Calculated properties

* amorphous In-Zn oxide (In:Zn = 5:1), In atom (bonded to 5 O; 3.67 Å from the defect) at interstitial H (charge -1; as H on metal; nearest metals Zn at 1.8 Å, In at 2.0 Å, In at 3.3 Å, In at 3.3 Å and In at 3.4 Å): LAK on r2SCAN geometries (remark: such values missed their lab check, which had only other elements; a learned potential made the glass; usually not the lowest form at this charge) quadrupole coupling C_Q of ¹¹⁵In 307 MHz
* a-CaMgSi2O6, reaction Si-O + HF → Si-F + H-O of one molecule with one Si-O bond, at one 1.91 Å bond picked for a low product, with the attacked Si bonded to 5 O, and the leaving O to 2 Si and 1 Mg at angles of 93° and 138° to the bond, in the product: r2SCAN+rVV10 (remark: a learned potential made the glass; other bonds change too; the molecule splits at another bond first) distance from the attacked Si to the leaving O 2.94 Å, distance from the attacked Si to the molecule's F 1.79 Å, distance from the molecule's F to the transferred H 3.80 Å, distance from the leaving O to the transferred H 1.12 Å
* gaseous Rh(CO)4, name: tetracarbonylrhodium: binary-encounter-Bethe (BEB) theory on G0W0 levels//ωB97X-D3(BJ) (remark: not checked against measurements) peak total electron-impact ionization cross section 17.9 Å², electron energy at the peak of the ionization cross section 88 eV
* the aqueous cleavage of the Ge-Ge bond of Ge(GeH3)(OH)2-GeH3 (a cluster model of germanium) by water, no further explicit waters, etchant at 1 mol/L, an alternative to the lowest path found, direct path with no adduct: LC-ωPBE-D3(BJ)/SMD//B3LYP-D4 (remark: this method missed its lab check; ωB97M-V's barriers for Ge and SiGe are far above those from measured etch rates) Gibbs energy barrier at 25 °C (largest rise from the reactants or any minimum reached first) 189.2 kJ/mol
* β-Si3N4(0001), bare and reconstructed, one impact of a neutral 35 eV Ar atom, 0° incidence, targeted 0.1 Å from the highest atom, which is N, passing 0.10 Å from N level with the top and 1.47 Å from Si 0.6 Å under the top, 0 K slab: r2SCAN molecular dynamics (remark: the slab is thin for this impact; one trajectory, not a mean) kinetic energy of the atoms that stay (at the run's end, after 313 fs) 3.66 eV, gain in potential energy (at the run's end, after 313 fs) 9.66 eV, energy carried off by the damping that stands for the surrounding solid (at the run's end, after 313 fs) 19.60 eV
* pristine copper (111) substrate, N atom (in H3N2; bonded to H and N, and to 2 Cu of the surface) of the adsorbed product of the step N2H4 → NHNH2* + H* (N2H4 dissociates at a bond to H), at a coverage of 1.14/nm²: r2SCAN ΔSCF on r2SCAN+rVV10 geometries (remark: the product may have lower forms) core-level N 1s binding energy (from the Fermi level, calibrated to one measured line) 398.59 eV
* MoHCp(CO)3 adsorbed on Mo(110) precovered with 9.1 CO per nm², lateral cell area: 1.75 nm²: rev-vdW-DF2 longest C-O bond length within the adsorbate 1.34 Å, Mo-H bond length within the adsorbate 1.89 Å
* reaction Ru(C2H5)Cp(CO)2* → Ru(C2H5)Cp(CO)* + CO* on Ru(0001) precovered with 7.5 NH per nm², lateral cell area: 1.59 nm²: r2SCAN+rVV10//rev-vdW-DF2 (remark: the same calculation in rev-vdW-DF2 missed its lab check on clean surfaces' barriers; the layer has a lower arrangement that the search missed) activation barrier from the adsorbed reactant 0.07 eV, energy of the transition state relative to the gas-phase reactant -2.46 eV, energy of the transition state less that on the clean surface, both relative to the gas 0.71 eV
* free-standing Hf0.5Zr0.5O2 slab (parent phase: polar orthorhombic Pca21, orientation: (001), cation layers: 6), polar axis: c, ordering: alternate Hf and Zr planes, cell area: 26 Å², adsorbed per face: 1 H2O/cell, positive-to-negative face transfer: 1 H⁺/cell: PBEsol on r2SCAN+rVV10 geometries (remark: not checked against measurements; rough, as the bare film leaves this phase) energy change from the bare film (per cell, taking up H2O, negative if favorable) -2.505 eV
* SiO2(101) (α-cristobalite, 4.9 single silanols/nm²), band of the Hf-O stretch of O bonded to C and Hf (the lower in wavenumber of 2 such; one mode per cell) at the reacting site after the step O-H* + Hf(OEt)4 → O-Hf(OEt)3* + EtOH, A_cell = 1.6 nm²: r2SCAN+rVV10 (remark: the product may have lower forms) mean length of the stretching bonds 1.950 Å, Cartesian force constant between the bond's two atoms (along the bond) 19.6 eV/Å², share of the named motion in the band 78 %
* elementary step RuH2(PF3)4* → RuH2(PF3)3* + PF3* over the Al termination of RuAl(100) in the presence of preadsorbed hydrogen (13.6 atoms/nm²), lateral cell area: 1.61 nm²: rev-vdW-DF2 (remark: this method missed its lab check on clean surfaces' barriers; only an estimate, as no saddle converged; the clean surface's value is doubtful) energy of the transition state less that on the clean surface, both relative to the gas -0.16 eV
* reaction Ir(MeCp)(cod)* → Ir(cyclo[C(CH2)CHCHCHCH])(cod)* + H* on Ir(111) precovered with 7.4 O per nm², 1.61 nm² cell, cod: 1,5-cyclooctadiene: RPBE//rev-vdW-DF2 (remark: it binds differently on the clean surface) energy of the transition state less that on the clean surface, both relative to the gas 0.79 eV
* vacancy-compensated La-doped Pca2₁ HfO2, La on 6.25% of cation sites and vacancies on 1.56% of O sites, (111) film, +3% biaxial strain, Hf30La2O63 SQS cell, single domain, axis 1 = long axis, axis 3 ∥ P (fluorite reference): DFT (LDA) (remark: not checked against measurements) elastic constant C44 76 GPa, elastic constant C55 45 GPa, elastic constant C66 82 GPa
* niobium trialuminide (I4/mmm), N interstitial migration, highest saddle point for diffusion in the (001) plane, N coordinated by 4 Al: DFT-r2SCAN Bader charge of N -2.37 e, Bader volume of N 13.5 Å³
* zinc blende Si0.5Ge0.5, Ir incorporated on the Si sublattice, an ordered alloy, charge 0, spin 1/2, about C3v symmetry, nucleus: Si with 4 Ge at 2.39 to 2.40 Å, 4.03 Å from the atom with the most spin, mean of 3 alike: DFT-HSE06 (remark: the isotropic part lacks core polarization) principal ²⁹Si hyperfine value (smallest in size) -39.2 MHz, principal ²⁹Si hyperfine value (middle in size) -40.4 MHz, principal ²⁹Si hyperfine value (largest in size) -56.3 MHz
* amorphous Si2N2O with 1.7 NH2, 3.4 OH and 3.4 NH per nm², etch step (*N)(*O)2Si(NH2) + HF(g) + H2O(g) → (*O)2SiF(NH2) + *NH + H2O(g) (HF breaking the Si-N back bond, with H2O as the proton's relay), at the Si that starts bonded to O at 1.63, O at 1.64, N at 1.71 and N at 1.72 Å, whose 1.72 Å bond breaks, 1.18 nm² cell: r2SCAN+rVV10 (remark: one patch of a glass that a learned potential made; one site of one small amorphous model; the surface is metastable, as it has a lower form) highest occupied level of the slab (before the step, relative to vacuum) -5.58 eV, lowest unoccupied level of the slab (before the step, relative to vacuum) -1.14 eV
* Ge- and Ce-codoped o-Hf0.5Zr0.5O2 (Pca2₁), Ge at 3.12% and Ce at 3.12% of the cation sublattice, fully relaxed, one Hf15Zr15GeCeO64 special quasirandom structure (SQS), single-domain, x_1 along the long axis and x_3 along P, with P referenced to fluorite: DFT-r2SCAN (remark: not checked against measurements) elastic constant C11 333 GPa, elastic constant C22 390 GPa, elastic constant C33 388 GPa, elastic constant C23 131 GPa, elastic constant C13 100 GPa, elastic constant C12 130 GPa
* ZrO2 in the tetragonal P42/nmc structure with Ga replacing 12.5% of the cations, charge-balanced by vacancies on 3.12% of the O sites, Zr28Ga4O62 SQS supercell, one configuration, matched to the polar phase's (111) plane at 0% biaxial strain, own lowest-energy orientation: DFT (LDA) (remark: the same calculation in r2SCAN+rVV10 missed its lab check; the tetragonal cell is distorted, and is tetragonal only on average) mean static permittivity (at fixed strain) 32.7, static permittivity normal to the film (at fixed strain, with its fourfold axis at about 55° to the film's normal) 38.2, lowest principal static permittivity (at fixed strain) 26.7, middle principal static permittivity (at fixed strain) 32.1, highest principal static permittivity (at fixed strain) 39.3
* amorphous oxide of Ga and Zn in the atomic ratio 2:1, O atom (bonded to 2 Ga and 2 Zn; 2.78 Å from the defect) at interstitial H (charge -1; as H on metal; nearest metals Ga at 1.5 Å, Ga at 2.5 Å, Ga at 2.8 Å, Ga at 3.0 Å and Ga at 3.1 Å): DFT-r2SCAN (remark: not checked against measurements; a learned potential made the glass; usually not the lowest form at this charge; without the cell's charged background, about 0.2 eV higher per unit of positive charge; with the core hole its sign may differ) initial-state O 1s binding-energy shift (relative to its element's mean in the defect-free film) 0.24 eV, initial-state O 1s binding-energy shift (relative to the same atom without the defect) -0.04 eV
* [Ni(C3H4N2)2(H2O)4]2+ = [Ni(C3H4N2)2(OH)(H2O)3]+ + H+ (aqueous), ligand, in any protonation state: imidazole: PBE0-D3(BJ)/SMD//B3LYP-D4 with 12 explicit outer waters (remark: the same calculation in ωB97M-V/SMD missed its lab check; the method's mean absolute error on like measurements is 2.2 log units) pKa at 25 °C 7.4
* second intermediate in the aqueous oxidation of the Ge-Si bond of GeH3-SiH3 (a cluster model of SiGe) by H2O2 with F⁻, 3 further explicit waters, etchant at 1 mol/L, its parts already together, multistep oxidation; at this point: with the bond broken and nothing in its place: ωB97M-V/SMD//B3LYP-D4 intrinsic atomic orbital charge on the central Ge -0.37 e, intrinsic atomic orbital charge on the leaving Si 1.06 e
* aqueous Ge(SiH3)3-OH + F⁻ reaction (Ge–O cleavage, SiGe cluster model), with 3 extra explicit water molecules and 1 M etchant, via an associative route: ωB97M-V/C-PCM//B3LYP-D4 (remark: this method missed its lab check; no saddle was found, so a constrained structure stands in for it) Gibbs energy of the first transition state relative to the separated reactants (Ge-F forms, 25 °C) 57.6 kJ/mol
* ordered Ga0.5Al0.5Sb (P-4m2), Ar interstitial, ordered alloy, under the most favorable growth conditions for the defect, Δμ_Ar = 0 eV relative to the elemental phase: r2SCAN+rVV10 with HSE06 band edges (remark: a lower state may be missing; not checked against measurements) formation energy with Fermi level at valence band top (charge 0) 3.07 eV, formation energy with Fermi level in mid gap 3.07 eV
* the gas-phase ligand exchange AlH(CH3)2 + BBr3 → AlH(CH3)Br + BBr2CH3: PW6B95-D3(BJ)//ωB97X-D3(BJ) (remark: not checked against measurements) activation enthalpy at 298 K (from separated reactants, singlet path) -0.8 kJ/mol